Simulation summary

Crystal; Space group; System; Functional; Remark; Formation energy from the elements [eV per atom]
Sr5Cl2Br8; P4/n; -; r2SCAN+rVV10; -; -2.7
ZrHfH4; C2/m; -; revPBE; doubtful: it includes the strain energy of another functional's geometry; -0.4
Pt2Se3S; -; 2D slab; r2SCAN meta-GGA; doubtful: it includes the strain energy of another functional's geometry; -0.4
Ga5PAs4; R3m; -; PBE+D3(BJ); -; -0.3
In4NPAs2; R3m; -; LAK; doubtful: it includes the strain energy of another functional's geometry; -0.2
Mg3WO6; R-3; -; DFT (PBEsol); -; -2.6
TaNbP2; P-6m2; -; DFT (PBE); -; -1.0
PbHgSTe; R3m; -; DFT (PBE); -; -0.1
PtAgCuNi; Pmmm; -; SevenNet-l3i5 (machine-learned potential); -; 0.0
TlGaSSe; P3m1; -; PBE+D3(BJ); -; -0.4
SiGe7; Amm2; -; PET-MAD-S 1.6 (machine-learned potential); -; 0.1
TaZn3; Pm-3m; -; MACE-MPA-0 (machine-learned potential); -; -0.1
NiB2C2; Pnnm; -; DFT (PBE); -; 0.2
Sr2BiNbO6; I4/m; -; TPSS; doubtful: it includes the strain energy of another functional's geometry; -2.5
InVC2; R3m; -; r2SCAN meta-GGA; doubtful: it includes the strain energy of another functional's geometry; 0.5
HfSi4C5; Cm; -; DFT (PBE); -; -0.1
Na3CuI4; R-3m; -; PBE+D3(BJ); -; -1.2
MgZnO2; P3m1; -; MACE-MPA-0 (machine-learned potential); -; -2.1
PtAg3; Pm-3m; -; PET-OMat-S (machine-learned potential); -; 0.0
AgBi2; R-3m; -; AM05; -; 0.2
Zn5S4Se; I-4m2; -; DFT (PBEsol); -; -0.8
Sb2O2BrI; P4mm; -; PBE+D3(BJ); -; -1.1
MnFePt2Ni4; Pmmm; -; PET-OMat-S (machine-learned potential); -; -0.2
Ga3AlO6; R3; -; WC; doubtful: it includes the strain energy of another functional's geometry; -2.2